Simulation summary

DFT-r2SCAN gives BiNaCsF$_{6}$ [P$\bar{3}$1c, No. 163] an electron effective mass of 18.00 m_e.

r²SCAN+rVV10 predicts that Cs$_{8}$I$_{3}$Br$_{4}$ [C2/m, No. 12] has an electron effective mass of 0.83 m_e.

DFT-r2SCAN gives CrGeOS [P1, No. 1] an electron effective mass of 0.92 m_e.

DFT-r2SCAN gives RhAgTlF$_{6}$ [P312, No. 149] an electron effective mass of 6.50 m_e.

r²SCAN+rVV10 predicts that Cs$_{6}$I$_{5}$ [C2/m, No. 12] has an electron effective mass of 1.80 m_e.

r²SCAN+U predicts that Fe$_{2}$ZnBa$_{2}$F$_{14}$ [Pc, No. 7] has an electron effective mass of 26.00 m_e.

r²SCAN+rVV10 predicts that PuBr2Cl3 [Cm] has an electron effective mass of 29.00 m_e.